Simulation summary

Calculations on the (100) surface of CaNiAsN in P4/nmm (7.3 Å film) with hybrid DFT (HSE06) (remark: doubtful: it includes the strain energy of another functional's geometry) yield a surface energy of 1.09 J/m².
Calculations on a (11-20)-oriented Mg<sub>4</sub>Pt<sub>2</sub>GaGe surface in No. 187 (film thickness 8.7 Å) with DFT (PBEsol) yield a surface energy of 1.18 J/m².